DFT results

Mg₂CdPAs [P3m1], +2.4% (0001) biaxial strain, out-of-plane dimension fixed; LDA; calculated band gap 0.15 eV
cubic CaTiO3 [Pm-3m], +1% biaxial strain in the (001) plane; GW (G0W0 from PBE); calculated band gap 3.24 eV [measured: unstrained CaTiO3 (perovskite): band gap 3.5 eV (approximate value)]